DFT results

Formula  Symmetry  Case  Functional  Remark  Result
C  Fd-3m  Pd on C's site, charge -2, spin 1, about C3v symmetry, nucleus: C with 4 C at 1.49 to 1.57 Å, 2.56 Å from the atom with the most spin, mean of 6 alike  DD-PBE0 on HSE06 geometries  -  isotropic ¹³C hyperfine coupling constant -5.53 MHz; anisotropic ¹³C HFC A_aniso (A∥ = A_iso + 2A_aniso) -0.45 MHz; Voronoi spin population of the atom 0.011 electrons
4H-silicon carbide  -  magnesium at the silicon position adjacent to titanium at the silicon position (MgSi–TiSi), 4H polytype, charge 0, spin 1, on the quasi-cubic site of Si and the quasi-cubic site of Si, about C1 symmetry, nucleus: C with 3 Si at 1.83 to 1.85 Å and 1 Mg at 2.12 Å, 3.43 Å from the atom with the most spin  r²SCAN on HSE06 geometries  the ground state is unsure; in a test radical the isotropic part was over 25% off the all-electron value  isotropic ¹³C hyperfine coupling constant 18.4 MHz; anisotropic ¹³C HFC A_aniso (A∥ = A_iso + 2A_aniso) 11.4 MHz